Simulation summary

Q: What does r2SCAN-D4//ωB97X-D3(BJ) give for the reactant complex of the gas-phase protolysis Ta(NH2)Br4 + NH3 → Ta(NH2)2Br3 + HBr (singlet) (remark: not checked against measurements)?
A: The enthalpy at 298 K relative to the separated reactants is -91.7 kJ/mol.

Q: What does r2SCAN+rVV10 give for the reaction Si-N + HCl → Si-Cl + H-N of one molecule with one Si-N bond in amorphous Si2N2O network (at one 1.73 Å bond picked for a low transition state, with the attacked Si bonded to 1 O and 3 N, and the leaving N to 3 Si at angles of 93° and 156° to the bond) (remark: a learned potential made the glass)?
A: The zero-point correction to the energy of the molecule beside the bond before it reacts (relative to the free gas and the empty glass) is 0.07 eV.

Task: estimate the r2SCAN on r2SCAN+rVV10 geometries result for hexagonal 2H-MoTe2 (P63/mmc) with Te sites 2.08% occupied by Br (5.4×10²⁰ dopants/cm³) (bulk layered crystal, periodic array of neutral dopants, at the undoped r2SCAN+rVV10 lattice, site symmetry m, no spin-orbit coupling) (remark: not checked against measurements; another form is close in energy, and other methods may prefer it; other states lie between the host-like edges).
Answer: computed change in the band gap on doping (between the host-like band edges) 0.001 eV

Task: estimate the r²SCAN result for a Ga atom (bonded to 4 O; 3.63 Å from the defect) at an O vacancy with one H 2.5 Å away (charge -1; as H on metal; the missing O was bonded to 1 Ga and 3 Zn; the metals nearest to the vacant site are Ga at 1.6 Å, Zn at 1.6 Å, Zn at 1.7 Å, Zn at 2.5 Å and Ga at 3.2 Å) in amorphous GaZnO_x (Ga/Zn = 1/5) (remark: not checked against measurements; a learned potential made the glass; metals trap two of the electrons, and in HSE06 such forms are almost never as stable as charge +1; without the cell's charged background, about 0.2 eV higher per unit of positive charge; with the core hole its sign may differ).
Answer: initial-state Ga 1s binding-energy shift (relative to its element's mean in the defect-free film) 0.11 eV and initial-state Ga 1s binding-energy shift (relative to the same atom without the defect) 0.26 eV